Simulation summary

According to r2SCANh+SOC, BeHg$_2$SeTe$_2$ in Imm2 (under 3 GPa pressure) has a calculated electronic band gap of 0.66 eV.